{"formula": "cubic Laves phase LaAl2", "sg": "Fd-3m", "xc": "SevenNet-0 (machine-learned potential)", "bulk modulus [GPa]": 66, "observed": "bulk modulus 69 GPa"}
{"formula": "monoclinic Sr₄BiSbBr₂", "sg": "P2/m, #10", "case": "(1+1) SL", "xc": "PET-OMat-S (machine-learned potential)", "bulk modulus [GPa]": 21}
{"formula": "trigonal ordered CdSe₀.₅S₀.₅", "sg": "P3m1, #156", "case": "(2+2) SL", "xc": "PET-OMAD-S (machine-learned potential)", "bulk modulus [GPa]": 55}
{"formula": "Mo2SiGe3", "sg": "Amm2", "xc": "PET-MAD-S 1.6 (machine-learned potential)", "bulk modulus [GPa]": 166}
{"formula": "Ir2Co2SiGe", "sg": "P4mm", "case": "1 + 1 superlattice", "xc": "PET-OMat-S (machine-learned potential)", "bulk modulus [GPa]": 223}
{"formula": "Ga4P2SbAs", "sg": "Cm", "case": "1 + 1 superlattice", "xc": "GFN1-xTB (tight binding)", "bulk modulus [GPa]": 62}
{"formula": "orthorhombic Hf₂ZrTaW₄Si₄", "sg": "Amm2, #38", "case": "(1+1) SL", "xc": "PET-OMat-S (machine-learned potential)", "bulk modulus [GPa]": 202}
{"formula": "monoclinic CoAgCu₄", "sg": "C2/m, #12", "case": "(2+2) SL", "xc": "MACE-MPA-0 (machine-learned potential)", "bulk modulus [GPa]": 122}
{"formula": "Co2CuPtNi2Si6", "sg": "Pm", "case": "1 + 1 superlattice", "xc": "PET-OMat-S (machine-learned potential)", "bulk modulus [GPa]": 158}
{"formula": "tetragonal TaPd₂Ni", "sg": "I4/mmm, #139", "xc": "SevenNet-0 (machine-learned potential)", "bulk modulus [GPa]": 197}
{"formula": "Zr2Cu2SnSiP2", "sg": "P-4m2", "xc": "PET-MAD-S 1.6 (machine-learned potential)", "bulk modulus [GPa]": 126}
{"formula": "tetragonal CrHfN₂", "sg": "I4₁/amd, #141", "xc": "PBEsol", "bulk modulus [GPa]": 257}